First-principles data

r2SCAN meta-GGA gives GaPt₂Mg (No. 194) a density of states within about 0.4 eV of the Fermi level of 0.368 states/eV per atom. r²SCAN+D3(BJ) gives Mo₃NbS₄Se₄ (No. 187) a density of states within about 0.4 eV of the Fermi level of 0.207 states/eV per atom.